First-principles data

| compound | symmetry | case | method | remark | result |
|---|---|---|---|---|---|
| TlRuF6(11-20) | R-3m, no. 166 | film thickness 3.8 Å | DFT (LDA) | doubtful: it includes the strain energy of another functional's geometry | surface energy 0.23 J/m2 |
| Al4Cu3Mn | P4/mmm, no. 123 | neutral V_Cu (next to 8 Al, 5 Cu and 1 Mn), 32-atom supercell, elemental reference states | DFT-r2SCAN | - | formation energy 0.25 eV |
| PdIrCs2O6 | P-3m1, no. 164 | neutral V_Cs, cell size N_atoms = 30 | DFT-r2SCAN | not the ground state | computed widest gap near the Fermi level 0.580 eV; computed gap between filled and empty levels 0.000 eV |
| NbSe2 | P63/mmc, no. 194 | Ge_Nb (site 1 of 2), sublattice concentration 1/12 | r2SCAN+D3(BJ) | - | lattice constant a 3.513 Å; lattice constant c 24.80 Å; mean distance from the doped site to its 6 nearest neighbours 2.575 Å; change in volume per atom 1.724 % |
| Ni2PTe2 | P63/mmc | Fe substituting for Ni, 1 in 12 | r2SCAN+rVV10 | - | density of states within about 0.4 eV of the Fermi level 0.534 states/eV per atom |
| In4AgAu | P4/mmm, no. 123 | Li_Ag, sublattice concentration 1/4 | DFT-PBEsol | - | density of states within about 0.4 eV of the Fermi level 0.341 states/eV per atom |
| BiBaO3 | P-1, no. 2 | Se_Bi (site 2 of 2), sublattice concentration 1/6 | DFT-r2SCAN | - | density of states within about 0.4 eV of the Fermi level 0.081 states/eV per atom |
| Al3GaN2Sb2 | Cmm2, no. 35 | Se_Sb, sublattice concentration 1/8 | r2SCAN+SOC | doubtful: it includes the strain energy of another functional's geometry | substitution energy -1.06 eV |
| InNiIrSc | F-43m, no. 216 | neutral V_Ni, 32-atom supercell, elemental reference states | MACE-MPA-0 (machine-learned potential) | - | formation energy 0.31 eV |
| ZrTi2SnSe8 | P2/m | sheet, 1 layer | optPBE-vdW | doubtful | work function 5.78 eV |
| Ga5NP3As(11-20) | R3m, no. 160 | film thickness 5.6 Å | HISS | - | computed band gap 1.47 eV |
| Ca4BaTe3Se2 | Cm, no. 8 | - | DFT-HSE06 | - | energy of mixing from BaCa4Te5 and BaCa4Se5 in the C2/m structure 17.00 meV/atom |